Calculated properties

formula & space group & system & method & density of states within about 0.2 eV of the Fermi level [states/eV per atom] & mean Fermi velocity [10⁵ m/s] \\
\hline
TaW & Cmmm & -4.5% uniaxial strain along [010], other dimensions held & PBEsol+SOC & 0.678 & 6.798 \\